{"formula": "non-crystalline HfO₂ with 6.7 surface OH groups per square nanometer", "case": "SiCl4 adsorbed, supercell area of 1.19 nm²", "xc": "transition-state theory on HSE06-D3(BJ)//r2SCAN+rVV10", "remark": "not checked against measurements; one patch of a glass that a learned potential made", "Arrhenius desorption activation energy of the intact molecule at 250 °C [eV]": 1.54, "150 °C rate constant for desorption as the intact molecule, as log10(k/s⁻¹)": -0.2, "250 °C rate constant for desorption as the intact molecule, as log10(k/s⁻¹)": 3.4, "350 °C rate constant for desorption as the intact molecule, as log10(k/s⁻¹)": 5.7, "450 °C rate constant for desorption as the intact molecule, as log10(k/s⁻¹)": 7.4}
{"formula": "amorphous SiO2 with 4.1 F per nm²", "case": "(1-ethyl-1,4-cyclohexadiene)(ethylbenzene)ruthenium adsorbed, 1.45 nm² cell", "xc": "ωB97M-V//r2SCAN+rVV10", "remark": "not checked against measurements; crowded by its periodic images; one patch of a glass that a learned potential made; the slab has a lower form", "energy of molecular adsorption, with negative values meaning bound [eV]": -0.92}
{"formula": "bare Cu(111) slab", "case": "reaction [C6H6N]* + Ir(MeCp)(chd) → MeCp* + [C6H6N]Ir(chd) (Ir(MeCp)(chd) = (1,3-cyclohexadiene)(methylcyclopentadienyl)iridium) at a full inhibitor layer of aniline (bound by aniline → C6H6N* + ½ H2; 5.4 per nm²), less one molecule per cell,, supercell area of 1.48 nm²", "xc": "rev-vdW-DF2//r2SCAN+rVV10", "remark": "not checked against measurements; an inhibitor lifts off the surface, over an unknown barrier; from a constrained structure, not a true saddle; includes a rearrangement of the surface; the products lie above the transition state; the top may be a constrained point on the way into the layer", "TS energy relative to separated reactants [eV]": 1.85}
{"formula": "clean (100) surface of TiN", "case": "reaction RuO4 → RuO3* + O* at a full inhibitor layer of 3-hexyne (bound by hexyne → C6H9* + ½ H2; 2.8 per nm²), less one molecule per cell,, supercell area of 1.78 nm²", "xc": "rev-vdW-DF2//r2SCAN+rVV10", "remark": "not checked against measurements; its electronic state is in doubt; other bonds change too", "ΔE_r for forming the adsorbed products from the non-interacting reactants [eV]": -7.04}
{"formula": "bare W(110) slab", "case": "reaction Mo(CO)6 → Mo(CO)5* + CO* at a full inhibitor layer of (dimethylamino)dimethyl(octyl)silane (bound by SiMe2(nOct)(NMe2) → SiC11H26N* + CH3*; 1.3 per nm²), 10 Pa gas pressure, 1.48 nm² cell", "xc": "transition-state theory on rev-vdW-DF2//r2SCAN+rVV10", "remark": "not checked against measurements; from a constrained structure, not a true saddle; the inhibitors move aside, over an unknown barrier; the rate leaves out the wait in a deeper state, so may be far too fast; the top may be a constrained point on the way into the layer; with estimated vibrations", "log10(r_net / s⁻¹) per site at 150 °C, competing reactions neglected": -3.0, "log10(r_net / s⁻¹) per site at 250 °C, competing reactions neglected": -2.5, "log10(r_net / s⁻¹) per site at 350 °C, competing reactions neglected": -2.2}
{"formula": "bare Ru(0001) slab", "case": "reaction Hf(MeCp)2Me2 → HfC7H10* + C6H7* + CH3* (in which further bonds part too; Hf(MeCp)2Me2 = dimethylbis(methylcyclopentadienyl)hafnium), supercell area of 1.57 nm²", "xc": "optB88-vdW//r2SCAN+rVV10", "remark": "r2SCAN+rVV10 missed its lab check on barriers; a higher saddle may lie on the way; a lower path may exist; other bonds change too; the adsorbed molecule has a nearly broken bond; the saddle may be that of another motion", "E_a from the adsorbed state [eV]": 0.07}
{"formula": "non-crystalline Al₂O₃ with 7.2 surface OH groups per square nanometer", "case": "reaction MoCl5 → MoCl4* + Cl* at a full inhibitor layer of trimethoxy(phenyl)silane (bound by SiPh(OMe)3 + H* → SiC8H11O2* + CH4O; 1.8 per nm²), supercell area of 1.11 nm²", "xc": "HSE06-D3(BJ)//r2SCAN+rVV10", "remark": "not checked against measurements; in the adsorbed product the ligand only bridges to the surface; one patch of a glass that a learned potential made; the slab has a lower form", "ΔE_r for forming the adsorbed products from the non-interacting reactants [eV]": -1.15}